[transition-state theory on r²SCAN+rVV10 (no better than guessing on published processes)] bare Ru(0001) vs. amorphous Si3N4 (4.3 nm⁻² NH2, 4.3 nm⁻² NH), initial uptake of bis(ethylcyclopentadienyl)ruthenium after the inhibitor benzaldehyde (100 Pa; a layer with a one-molecule gap in each cell wherever it stays), 10 Pa precursor partial pressure (remark: this method missed its lab check on sticking probabilities; first steps on ideal surfaces, not a film's selectivity; one patch of a glass that a learned potential made; the slab has a lower form; this approach missed its lab check on selectivity; uptake on Ru(0001) may be too high; uptake on Si3N4 is rough): lg of the substrate-to-substrate uptake rate ratio, Ru(0001) divided by Si3N4, T = 150 °C = 24.2, lg of the substrate-to-substrate uptake rate ratio, Ru(0001) divided by Si3N4, T = 250 °C = 20.6, lg of the substrate-to-substrate uptake rate ratio, Ru(0001) divided by Si3N4, T = 350 °C = 18.1